Crystal, System, Theory, Remark, ¹¹⁹Sn isotropic hyperfine parameter [MHz], Anisotropic part (A∥ − a)/2 of the ¹¹⁹Sn hyperfine interaction [MHz]
tetragonal rutile tin dioxide, "Ti_Sn, charge +1, spin 1/2, about C2v symmetry, nucleus: Sn with 6 O at 2.05 to 2.10 Å, 4.76 Å from the atom with the most spin", DD-PBE0 on HSE06 geometries, the isotropic part lacks core polarization, 10.7, 0.40